Simulation summary

Task: estimate the SevenNet-0 (machine-learned potential) result for HfRhNiSn (F-43m) (remark: without LO-TO splitting).
Answer: highest optical phonon frequency at Γ 147 cm⁻¹

Q: What does rVV10 give for HfPt2S6 (R-3) (remark: without LO-TO splitting)?
A: The highest optical phonon frequency at Γ is 325 cm⁻¹.